Calculated properties

PBEsol on HSE06 geometries gives a vacancy of Ga in zinc-blende GaAs in F-43m (charge 0, spin 3/2, about C3v symmetry, nucleus: As with 3 Ga at 2.45 to 2.46 Å, 3.85 Å from the atom with the most spin, mean of 3 alike) (remark: not a gapped ground state in this method; the isotropic part lacks core polarization; in a test radical the isotropic part was over 25% off the all-electron value) a ⁷⁵As isotropic hyperfine coupling constant a_iso of 96.4 MHz and a ⁷⁵As anisotropic HFCC (A∥ − A_iso)/2 of 28.7 MHz.